Computed values

compound; system; functional; remark; thermochemical threshold energy at 0 K [eV]
the gas-phase dissociative electron attachment e⁻ + NbO2Cl → NbOCl⁻ + O; -; B2GP-PLYP-D3(BJ)//ωB97X-D3(BJ); not checked against measurements; 5.33
gas-phase dissociative electron attachment e⁻ + GeCl2(NEt2) → GeCl(NEt2) + Cl⁻; -; ωB97M-V//ωB97X-D3(BJ); not checked against measurements; -1.63
gas-phase dissociative ionization e⁻ + Se(SiMe3)F → SeF + SiMe3⁺ + 2 e⁻; -; ωB97M-V//ωB97X-D3(BJ); not checked against measurements; 9.44
Cl⁻ formation from gaseous GeHF2Cl by electron-induced ion-pair dissociation, leaving GeHF2⁺; -; PBE0-D3(BJ)//ωB97X-D3(BJ); not checked against measurements; 9.56
loss of Br⁻ from SiFBrI on gas-phase electron attachment to leave neutral SiFI; -; CCSD(T)//ωB97X-D3(BJ); not checked against measurements; -1.18
gas-phase ion-pair formation e⁻ + AcOMe → CH3C(O)OCH2⁺ + H⁻ + e⁻; parent molecule: methyl acetate; B2GP-PLYP-D3(BJ)//ωB97X-D3(BJ); not checked against measurements; 10.72
the gas-phase dissociative ionization e⁻ + YCl3(AsH3) → YCl2(AsH3)⁺ + Cl + 2 e⁻; -; B2GP-PLYP-D3(BJ)//ωB97X-D3(BJ); not checked against measurements; 11.33
the gas-phase dissociative ionization e⁻ + Ir(MeCp)(CO) → Ir(CO) + MeCp⁺ + 2 e⁻; -; PBE0-D3(BJ)//ωB97X-D3(BJ); "not checked against measurements; a ground state's spin is unsure"; 11.10
the gas-phase dissociative ionization e⁻ + BeF2 → BeF + F⁺ + 2 e⁻; -; r2SCAN-D4//ωB97X-D3(BJ); not checked against measurements; 24.50
H⁻ formation from gaseous CH2FCHF2 by electron-induced ion-pair dissociation, leaving CHF2CHF⁺; parent molecule: 1,1,2-trifluoroethane; PBE0-D3(BJ)//ωB97X-D3(BJ); not checked against measurements; 12.85
the gas-phase dissociative electron attachment e⁻ + IrCp(OH2) → Ir(OH2) + Cp⁻; -; B2GP-PLYP-D3(BJ)//ωB97X-D3(BJ); "not checked against measurements; includes a large, rough spin-orbit shift; a ground state's spin is unsure"; 1.81
gas-phase dissociative ionization e⁻ + c-C4H6F2 → C4H5F2 (SMILES FC1(F)[CH]CC1) + H⁺ + 2 e⁻; parent molecule: 1,1-difluorocyclobutane; CCSD(T)//ωB97X-D3(BJ); -; 17.92
the gas-phase dissociative ionization e⁻ + SI2 → SI⁺ + I + 2 e⁻; -; PBE0-D3(BJ)//ωB97X-D3(BJ); not checked against measurements; 10.58
gas-phase ion-pair formation e⁻ + SiEt(NMe2)3 → Si(NMe2)3⁺ + C2H5⁻ + e⁻; -; B2GP-PLYP-D3(BJ)//ωB97X-D3(BJ); not checked against measurements; 8.81
gas-phase electron-impact dissociative ionization e + TiOCl → TiO⁺ + Cl + 2e; -; r2SCAN-D4//ωB97X-D3(BJ); not checked against measurements; 11.58
gas-phase dissociative electron attachment e⁻ + Cu(NEt2) → Cu + NEt2⁻; -; r2SCAN-D4//ωB97X-D3(BJ); not checked against measurements; 1.40